Relaxed structures from a DFT study of the etch step (*N)2(*NH)SiF + HF(g) → (*N)2SiF2···*NH2 (HF adding across the Si-N back bond (to *NH); biaxially strained by +4%) on β-Si3N4(0001) with 6.0 NH2 and 6.0 NH per nm²

They can include metastable forms, forms that only their symmetry keeps from distorting, and reference structures, such as a clean host or a free molecule. Many lattices were held, and may come from another functional. Learned potentials proposed many of the starting structures, and made any amorphous part.

A slab (2 F, 44 H, 68 N and 45 Si atoms), relaxed in r2SCAN+rVV10 with the first 60 atoms held:
159
Lattice="13.6845 0 0 -6.8422 11.8511 0 0 0 25" pbc="T T F"
H 11.343 1.016 6
H 7.133 1.415 6
H 2.05 1.52 6
H 4.501 4.966 6
H 0.291 5.365 6
H 8.892 5.47 6
H -2.341 8.916 6
H 7.133 9.316 6
H 2.05 9.421 6
H 4.728 1.94 6.36
H -0.684 2.836 6.36
H 9.639 3.125 6.359
H -2.114 5.891 6.36
H 6.159 6.786 6.36
H 2.797 7.075 6.359
H 4.728 9.841 6.36
H -0.684 10.736 6.36
H -4.045 11.026 6.359
N 9.123 0 7.197
Si 10.906 0.221 7.197
Si 8.04 1.434 7.197
Si 1.581 2.296 7.197
N -0.212 2.488 7.197
N 4.794 2.523 7.197
N 9.102 2.89 7.197
N 2.281 3.95 7.197
Si 4.064 4.171 7.197
Si 1.198 5.384 7.197
Si 8.423 6.246 7.197
N 6.631 6.438 7.197
N -2.049 6.474 7.197
N 2.26 6.84 7.197
N -4.561 7.901 7.197
Si -2.779 8.122 7.197
Si 8.04 9.334 7.197
Si 1.581 10.196 7.197
N -0.211 10.389 7.197
N 4.794 10.424 7.197
N -4.582 10.79 7.197
N 4.561 0 8.649
N 11.424 1.061 8.649
N 2.049 1.427 8.649
N 7.054 1.462 8.649
Si 5.262 1.655 8.649
Si -1.198 2.517 8.649
Si 9.621 3.729 8.649
N -2.281 3.95 8.649
N 4.582 5.011 8.649
N 0.212 5.413 8.649
N 8.891 5.378 8.649
Si -1.581 5.605 8.649
Si 5.645 6.467 8.649
Si 2.779 7.68 8.649
N 4.561 7.901 8.649
N -2.26 8.961 8.649
N 2.049 9.328 8.649
N 7.054 9.363 8.649
Si 5.262 9.555 8.649
Si -1.198 10.418 8.649
Si -4.064 11.63 8.649
N 9.125 0 10.109
Si 10.904 0.191 10.078
Si 8.069 1.446 10.077
Si 1.559 2.319 10.066
N -0.221 2.484 10.08
N 4.8 2.516 10.08
N 9.11 2.899 10.078
N 2.278 3.953 10.1
Si 4.058 4.144 10.078
Si 1.222 5.398 10.076
Si 8.403 6.262 10.078
N 6.621 6.439 10.08
N -2.042 6.465 10.078
N 2.261 6.85 10.076
N -4.561 7.902 10.107
Si -2.78 8.093 10.079
Si 8.066 9.343 10.075
Si 1.556 10.214 10.077
N -0.222 10.388 10.077
N 4.799 10.414 10.078
N -4.581 10.802 10.078
N 11.439 1.044 11.517
N 2.055 1.437 11.499
N 7.062 1.469 11.513
Si 5.293 1.631 11.525
Si -1.228 2.5 11.531
Si 9.634 3.764 11.526
N 4.576 5.005 11.513
N 0.212 5.422 11.51
N 8.9 5.382 11.509
Si -1.559 5.582 11.529
Si 5.609 6.454 11.527
Si 2.781 7.712 11.524
N -2.253 8.954 11.513
N 2.037 9.327 11.511
N 7.052 9.365 11.515
Si 5.277 9.523 11.521
Si -1.231 10.407 11.527
Si -4.049 11.667 11.521
N 4.566 0.004 11.624
N -2.273 3.944 11.63
N 4.554 7.897 11.621
N 6.71 6.471 12.84
N -4.566 10.705 12.844
Si 10.865 0.199 12.939
Si 8.083 1.403 12.932
Si 1.588 2.364 12.886
N -0.126 2.529 12.872
N 4.713 2.569 12.856
N 9.12 2.793 12.857
Si 4.021 4.162 12.94
Si 1.227 5.357 12.931
Si 8.429 6.287 12.935
N -2.144 6.512 12.859
N 2.264 6.747 12.86
Si -2.826 8.111 12.937
Si 8.099 9.316 12.91
Si 1.586 10.24 12.933
N -0.136 10.446 12.861
N 4.702 10.443 12.869
N 2.279 3.952 13.052
N 9.115 7.906 13.059
N 2.284 11.846 13.071
H 4.205 9.833 13.527
H 4.446 1.978 13.639
H 9.86 2.727 13.559
H -0.426 3.231 13.555
H -2.577 5.91 13.564
H 3.01 6.679 13.557
H -3.887 10.72 13.605
H -0.452 11.118 13.562
H 6.324 6.814 13.719
F 2.054 1.547 14.19
H 6.284 10.007 14.172
N 11.325 1.111 14.325
N 7.072 1.347 14.332
N 0.208 5.27 14.316
N 8.977 5.455 14.339
N -2.375 9.013 14.333
N 2.162 9.387 14.315
H 12.305 1.359 14.4
H 8.722 4.473 14.37
N 4.427 5.046 14.354
H -0.5 5.989 14.41
H 1.892 8.414 14.392
H -1.392 9.25 14.411
N 7.116 9.443 14.381
H 6.451 2.136 14.461
H 5.381 5.293 14.579
H 6.761 8.239 15.07
H 7.643 9.962 15.081
H 10.96 0.799 15.215
H 7.543 1.128 15.2
H 3.908 4.831 15.193
H 0.647 5.063 15.202
H 8.695 5.91 15.201
H -2.732 8.666 15.214
H 2.097 9.857 15.208
F 6.542 7.344 15.56

A slab (1 F, 43 H, 68 N and 45 Si atoms), relaxed in r2SCAN+rVV10 with the first 60 atoms held:
157
Lattice="13.6845 0 0 -6.8422 11.8511 0 0 0 25" pbc="T T F"
H 11.343 1.016 6
H 7.133 1.415 6
H 2.05 1.52 6
H 4.501 4.966 6
H 0.291 5.365 6
H 8.892 5.47 6
H -2.341 8.916 6
H 7.133 9.316 6
H 2.05 9.421 6
H 4.728 1.94 6.36
H -0.684 2.836 6.36
H 9.639 3.125 6.359
H -2.114 5.891 6.36
H 6.159 6.786 6.36
H 2.797 7.075 6.359
H 4.728 9.841 6.36
H -0.684 10.736 6.36
H -4.045 11.026 6.359
N 9.123 0 7.197
Si 10.906 0.221 7.197
Si 8.04 1.434 7.197
Si 1.581 2.296 7.197
N -0.212 2.488 7.197
N 4.794 2.523 7.197
N 9.102 2.89 7.197
N 2.281 3.95 7.197
Si 4.064 4.171 7.197
Si 1.198 5.384 7.197
Si 8.423 6.246 7.197
N 6.631 6.438 7.197
N -2.049 6.474 7.197
N 2.26 6.84 7.197
N -4.561 7.901 7.197
Si -2.779 8.122 7.197
Si 8.04 9.334 7.197
Si 1.581 10.196 7.197
N -0.211 10.389 7.197
N 4.794 10.424 7.197
N -4.582 10.79 7.197
N 4.561 0 8.649
N 11.424 1.061 8.649
N 2.049 1.427 8.649
N 7.054 1.462 8.649
Si 5.262 1.655 8.649
Si -1.198 2.517 8.649
Si 9.621 3.729 8.649
N -2.281 3.95 8.649
N 4.582 5.011 8.649
N 0.212 5.413 8.649
N 8.891 5.378 8.649
Si -1.581 5.605 8.649
Si 5.645 6.467 8.649
Si 2.779 7.68 8.649
N 4.561 7.901 8.649
N -2.26 8.961 8.649
N 2.049 9.328 8.649
N 7.054 9.363 8.649
Si 5.262 9.555 8.649
Si -1.198 10.418 8.649
Si -4.064 11.63 8.649
N 9.124 0 10.11
Si 10.904 0.191 10.078
Si 8.068 1.445 10.077
Si 1.56 2.319 10.066
N -0.22 2.487 10.08
N 4.799 2.515 10.079
N 9.109 2.899 10.078
N 2.281 3.955 10.102
Si 4.061 4.144 10.076
Si 1.224 5.4 10.075
Si 8.4 6.262 10.078
N 6.62 6.435 10.077
N -2.042 6.464 10.077
N 2.264 6.851 10.078
N -4.561 7.9 10.108
Si -2.781 8.093 10.078
Si 8.065 9.344 10.077
Si 1.556 10.213 10.077
N -0.223 10.389 10.078
N 4.799 10.415 10.077
N -4.58 10.8 10.078
N 11.432 1.051 11.514
N 2.054 1.439 11.499
N 7.058 1.47 11.512
Si 5.287 1.627 11.524
Si -1.23 2.502 11.529
Si 9.631 3.762 11.526
N 4.587 5.004 11.512
N 0.214 5.422 11.51
N 8.884 5.375 11.512
Si -1.558 5.583 11.527
Si 5.613 6.459 11.527
Si 2.786 7.714 11.526
N -2.255 8.956 11.511
N 2.038 9.326 11.512
N 7.054 9.361 11.508
Si 5.287 9.529 11.525
Si -1.233 10.407 11.527
Si -4.059 11.661 11.527
N 4.56 0.001 11.628
N -2.276 3.947 11.63
N 4.56 7.899 11.625
N -4.597 10.707 12.847
Si 10.863 0.202 12.935
Si 8.078 1.403 12.931
Si 1.585 2.364 12.885
N -0.128 2.533 12.872
N 4.703 2.564 12.857
N 9.117 2.793 12.858
Si 4.018 4.16 12.932
Si 1.229 5.36 12.931
Si 8.433 6.295 12.932
N -2.142 6.515 12.855
N 6.707 6.495 12.861
N 2.27 6.746 12.859
Si -2.826 8.114 12.936
Si 8.072 9.31 12.932
Si 1.588 10.241 12.932
N -0.135 10.447 12.858
N 4.702 10.458 12.857
N 2.279 3.952 13.057
N -4.564 7.904 13.069
N 2.28 11.85 13.074
H 4.404 1.965 13.622
H 9.864 2.717 13.553
H -0.43 3.233 13.556
H -2.576 5.907 13.554
H 3.014 6.674 13.557
H 6.404 7.188 13.55
H 4.274 9.848 13.556
H -3.975 10.78 13.65
H -0.453 11.116 13.562
F 2.056 1.549 14.188
N 11.319 1.118 14.323
N 7.063 1.354 14.329
N 4.469 5.064 14.326
N 0.209 5.279 14.316
N 8.998 5.441 14.321
N -2.358 9.008 14.332
N 7.049 9.239 14.321
N 2.15 9.386 14.321
H 12.303 1.352 14.399
H 6.42 2.13 14.433
H 8.724 4.466 14.385
H 5.443 5.336 14.393
H -0.497 6.001 14.403
H 1.874 8.413 14.388
H -1.373 9.24 14.404
H 6.359 9.981 14.381
H 10.96 0.792 15.211
H 7.535 1.166 15.204
H 4.109 4.747 15.216
H 0.653 5.085 15.203
H 8.883 5.909 15.21
H -2.719 8.678 15.217
H 7.524 9.126 15.207
H 2.051 9.855 15.212
